{"formula": "Au3BrCl2Rb6", "sg": "C2/m", "xc": "r²SCAN+rVV10", "Cl quadrupolar coupling constant CQ (absolute value) [MHz]": 0.351, "highest NQR transition frequency for Cl [MHz]": 0.178}
{"formula": "Co3RuSc2", "sg": "R-3m", "xc": "r²SCAN", "Co quadrupolar coupling constant CQ (absolute value) [MHz]": 47.8, "highest NQR transition frequency for Co [MHz]": 10.2, "electric field gradient Vzz at Ru [×10²¹ V/m²]": -5.95, "ruthenium electric field gradient (EFG) asymmetry parameter": 0.00, "Ru quadrupolar coupling constant CQ (absolute value) [MHz]": 66.2, "highest NQR transition frequency for Ru [MHz]": 19.8}